Compound & System & Theory & Remark & Result \\
\hline
gaseous CF2Cl⁺ & singlet, cation of: chlorodifluoromethyl radical & ωB97X-D3(BJ) & - & net Hirshfeld charge on the C atom 0.41 e; Hirshfeld charge q(F) per atom 0.11 e; net Hirshfeld charge on the Cl atom 0.37 e \\
gaseous CHFI2 & name: fluorodiiodomethane & ωB97X-D3(BJ) & - & net Hirshfeld charge on the C atom -0.01 e; net Hirshfeld charge on the H atom 0.06 e; net Hirshfeld charge on the F atom -0.09 e; Hirshfeld charge q(I) per atom 0.02 e \\
gaseous CH2F⁻ & singlet, anion of: fluoromethyl radical & ωB97X-D3(BJ) & - & net Hirshfeld charge on the C atom -0.56 e; Hirshfeld charge q(H) per atom -0.07 e; net Hirshfeld charge on the F atom -0.30 e \\
gaseous CF2⁺ & doublet, cation of: difluorocarbene & ωB97X-D3(BJ) & - & net Hirshfeld charge on the C atom 0.60 e; Hirshfeld charge q(F) per atom 0.20 e; Hirshfeld spin population on the C atom 0.74; Hirshfeld spin on each F 0.13 \\
gaseous CF3Br⁺ & doublet, cation of: bromotrifluoromethane & ωB97X-D3(BJ) & a structure keeps a stray imaginary mode & net Hirshfeld charge on the C atom 0.35 e; Hirshfeld charge q(F) per atom 0.04 e; net Hirshfeld charge on the Br atom 0.51 e; Hirshfeld spin population on the C atom 0.00; Hirshfeld spin on each F 0.00; Hirshfeld spin population on the Br atom 0.99 \\
gaseous CHI2⁻ & singlet, anion of: diiodomethyl radical & ωB97X-D3(BJ) & - & net Hirshfeld charge on the C atom -0.36 e; net Hirshfeld charge on the H atom -0.01 e; Hirshfeld charge q(I) per atom -0.31 e \\
gaseous CCl2Br2⁺ & doublet, rearranged, cation of: dibromodichloromethane & ωB97X-D3(BJ) & the ion is at best metastable & net Hirshfeld charge on the C atom 0.04 e; Hirshfeld charge q(Cl) per atom 0.13 e; Hirshfeld charge q(Br) per atom 0.35 e; Hirshfeld spin population on the C atom 0.02; Hirshfeld spin on each Cl 0.00; Hirshfeld spin on each Br 0.49 \\
gaseous CH2ClI & name: chloroiodomethane & ωB97X-D3(BJ) & - & net Hirshfeld charge on the C atom -0.07 e; Hirshfeld charge q(H) per atom 0.06 e; net Hirshfeld charge on the Cl atom -0.05 e; net Hirshfeld charge on the I atom 0.00 e \\